crystal & space group & case & theory & result \\
\hline
Rh$_3$Pt$_5$ & I4/mmm, tetragonal & Zn-for-Pt substitution (next to 8 Pt and 4 Rh), Zn doping level: 20% & PBEsol+DMFT & long-time d-shell moment in the paramagnet (maximum over sites) 0.143 μB; max. d-shell μ$_{inst}$ 1.302 μB \\
TiAuAl & P6$_3$/mmc, hexagonal & - & PBEsol+DMFT & long-time d-shell moment in the paramagnet (maximum over sites) 0.445 μB; max. d-shell μ$_{inst}$ 1.711 μB; QP mass enhancement 1.347 \\
CdPd3O4 & Pm-3n & - & PBEsol+DMFT & long-time d-shell moment in the paramagnet (maximum over sites) 0.050 μB; max. d-shell μ$_{inst}$ 0.913 μB \\
Y$_2$CoNi$_4$Ge$_3$ & P$\bar{4}$m2, tetragonal & - & PBEsol+DMFT & long-time d-shell moment in the paramagnet (maximum over sites) 1.341 μB; max. d-shell μ$_{inst}$ 1.754 μB \\
Ti$_2$CoNi$_2$Si$_4$ & P3m1, trigonal & - & PBEsol+DMFT & long-time d-shell moment in the paramagnet (maximum over sites) 0.066 μB; max. d-shell μ$_{inst}$ 1.607 μB; QP mass enhancement 1.129 \\
Si$_2$CN$_4$ & Aea2, orthorhombic & Ni-for-Si substitution, Ni doping level: 25% & PBEsol+DMFT & long-time d-shell moment in the paramagnet (maximum over sites) 1.362 μB; max. d-shell μ$_{inst}$ 1.751 μB \\
HfZr$_3$NbN$_5$ & R3m, rhombohedral & neutral Zr-site vacancy (site 1 of 3), 30-site supercell & PBEsol+DMFT & long-time d-shell moment in the paramagnet (maximum over sites) 0.072 μB; max. d-shell μ$_{inst}$ 1.568 μB \\
Ta$_3$Mo$_2$Fe & P4/mmm, tetragonal & - & PBEsol+DMFT & long-time d-shell moment in the paramagnet (maximum over sites) 0.496 μB; max. d-shell μ$_{inst}$ 1.808 μB; QP mass enhancement 1.339 \\